Calculated properties

Calculations on the reaction [C8H11O2Si]* + Ru(tmm)(CO)3 → [C8H11O2Si]Ru(tmm)(CO)2* + CO (Ru(tmm)(CO)3 = tricarbonyl(trimethylenemethane)ruthenium) at a full inhibitor layer of trimethoxy(phenyl)silane (bound by SiPh(OMe)3 + H* → SiC8H11O2* + CH4O; 2.1 per nm²), less one molecule per cell, on amorphous SiO2 film surface with an areal OH density of 4.1/nm² (at a gas pressure of 10 Pa, in a 1.45 nm² simulation cell) with transition-state theory on optB88-vdW//r2SCAN+rVV10 (remark: not checked against measurements; an unconfirmed saddle; one patch of a glass that a learned potential made; the reference layer relaxed to a lower form; the slab has a lower form; with estimated vibrations) yield a lg(k/s⁻¹) for the reaction starting from the adsorbed state, 250 °C of -10.6.